| crystal | system | theory | remark | shortest nitrogen–hydrogen distance, from the molecule to the surface [Å] | q_Bader of the adsorbed molecule [e] |
|---|---|---|---|---|---|
| methylated amorphous SiO2 (a model of SiOCH), with 2.8 Si-CH3 and 1.4 OH per nm² | (diethylamino)trimethylsilane adsorbed, 1.45 nm² cell | r²SCAN+rVV10 | one patch of a glass that a learned potential made; the slab may have a lower form | 1.67 | 0.08 |